Calculations on ordered RuGe0.5Si0.5 (P4/mmm) with MACE-MPA-0 (machine-learned potential) yield an elastic constant C44 of 74.92 GPa, a Poisson's ratio (Hill average) of 0.346, a longitudinal speed of sound in a polycrystal of 6.611 km/s, a transverse speed of sound in a polycrystal of 3.206 km/s and an elastic Debye temperature of 453.8 K.
Calculations on RhPtCuAl3 (P4mm) with PET-OMat-S (machine-learned potential) (remark: doubtful: the cell is unstable against strain in DFT) yield an elastic constant C44 of 89.61 GPa and a Poisson's ratio (Hill average) of 0.388.